Computed values

| compound | case | theory | remark | O 1s BE shift vs. the mean BE inside defect-free m-HfO₂ [eV] |
|---|---|---|---|---|
| HfO₂ (monoclinic, (001) orientation) on SiO₂ (amorphous) | O atom (bonded to 1 O at 1.44 Å and 2 Hf at 2.05 to 2.65 Å; 3.1 Å from the defect's centre; 0.3 Å into the monoclinic HfO2 from the interface) at Y on Hf's site (charge +1; 1.0 Å into the monoclinic HfO2 from the interface) in a stack | HSE06 ΔSCF | atoms' shifts narrowly missed their lab check; one small model of the interface | 2.77 |